First-principles data

Ti₂Mo₂N₃ (titanium molybdenum nitride) (space group I4/mmm, #139), (100) face, 10.5 Å film | r2SCAN | surface energy γ: 1.8 J/m²
K2NiF4-type Ca₂SiO₄, (100) face, 3.6 Å film | PBEsol+D3(BJ) (remark: doubtful: it includes the strain energy of another functional's geometry) | surface energy γ: 1.4 J/m²